{"compound": "SiH2Cl2 on Ge(111) terminated by one Cl atom per surface Ge atom", "system": "undissociated, 0.80 molecules/nm²", "method": "r²SCAN+rVV10", "substrate deformation energy E_def,sub [eV]": 0.00, "energy cost of distorting the adsorbate from its free geometry to its adsorbed geometry [eV]": 0.00, "interaction energy of adsorbate and substrate frozen in their adsorbed geometries [eV]": -0.24, "change in nonlocal dispersion energy on adsorption [eV]": -0.17, "change in zero-point energy upon adsorption [eV]": 0.01, "harmonic wavenumber of the highest-frequency adsorbate mode [cm-1]": 2277}
{"compound": "(001) facet of monoclinic-phase HfO2, fluorinated to 7.6 bridging F per nm²", "system": "reacted hexafluorobutadiene (split into C4F5 (on Hf and O) and F (on Hf)), coverage 0.95 × 10¹⁴ cm⁻²", "method": "r²SCAN on r²SCAN+rVV10 geometries", "remark": "one of several forms of this termination; the surface is metastable, as it has a lower form; other products may be lower", "adsorption-induced vacuum level shift ΔE_vac (relative to the surface without adsorbate) [eV]": -0.18}
{"compound": "decomposition of adsorbed Ru(CH2CHCHCH2)(CO)3 to adsorbed Ru(CH2CHCHCH2)(CO)2 and adsorbed CO on Ru(0001) with 10.1 preadsorbed H atoms per nm²", "system": "surface cell area 1.59 nm²", "method": "harmonic transition-state theory on r²SCAN+rVV10//rev-vdW-DF2", "remark": "the same calculation in rev-vdW-DF2 missed its lab check on clean surfaces' barriers; a ligand is bound by another atom than usual; the search may have missed a lower arrangement of the layer; may be too fast, as any rise to the separated fragments isn't counted", "log10 of the rate constant of the forward reaction in s⁻¹ at 200 °C": 8.4, "log10 of the rate constant of the forward reaction in s⁻¹ at 300 °C": 9.2, "log10 of the rate constant of the forward reaction in s⁻¹ at 400 °C": 9.8}
{"compound": "InSb:Zn (F-43m, N_Zn = 9.0×10²⁰ cm⁻³, 6.25% of In sites)", "system": "periodically repeated neutral impurity, at the pure host's r2SCAN+rVV10 lattice constants, SOC not included", "method": "r²SCAN", "remark": "the same calculation in HSE06 missed its lab check", "absorption-edge blueshift of the pristine host in the rigid-band approximation (RBA) at equivalent hole doping [eV]": 0.615, "rigid-band m*_opt of the dopant-free host at matched hole concentration [mₑ]": 0.400, "unscreened free-carrier plasma energy from rigid emptying of the undoped host's valence bands to the same hole concentration [eV]": 1.76}
{"compound": "hexagonal ZnO", "space_group": "P6_3mc", "system": "Cu substituting for Zn at a c-type threading screw dislocation (TSD), b = [0001], line direction [0001], lowest-energy core found, one defect every 10.4 Å along the line", "method": "HSE06 on r²SCAN geometries", "remark": "the same calculation in r2SCAN missed its lab check in Si", "dislocation binding energy for a Fermi level 0.39 eV above the valence band maximum, positive if attractive [eV]": 1.79, "dislocation binding energy for a Fermi level 2.42 eV above the valence band maximum, positive if attractive [eV]": 1.23}
{"compound": "HfZrO4", "space_group": "Pc", "system": "Al on Zr's site next to Y on Zr's site, polar orthorhombic phase, Hf and Zr in alternate (001) planes, charge -1, spin 1/2, about C1 symmetry, nucleus: O with 1 Al at 1.91 Å, 1 Hf at 2.30 Å and 1 Y at 2.58 Å, with the most spin", "method": "HSE", "remark": "this charge is never the stable one", "¹⁷O hyperfine coupling (Axx + Ayy + Azz)/3 [MHz]": -50.9, "¹⁷O dipolar hyperfine coupling T (A∥ = a_iso + 2T) [MHz]": -113, "¹⁷O CQ [MHz]": -12.1, "asymmetry parameter of the electric-field-gradient (EFG) tensor": 0.46, "Voronoi spin population of the atom [electrons]": 0.739, "l = 0 projected spin population in the atom's PAW sphere [electrons]": 0.012}
{"compound": "PH2 adsorbed on Al-terminated NiAl(100)", "method": "r²SCAN+rVV10//rev-vdW-DF2", "remark": "the same calculation in rev-vdW-DF2 missed its lab check", "formation energy (reference species: PH3(g), H2(g)) [eV]": -1.73}
{"compound": "loss of one H atom from adsorbed CHC(O)CCHO to the Ir(100) surface, leaving CC(O)CCHO* and H*", "method": "rev-vdW-DF2", "C-H bond length in the transition state (breaking bond) [angstrom]": 1.51, "absolute value of the transition-state imaginary frequency, frozen slab [cm-1]": 868, "net Bader charge of the adsorbate at the transition state [e]": -0.90, "zero-point energy correction to the forward activation energy [eV]": -0.16}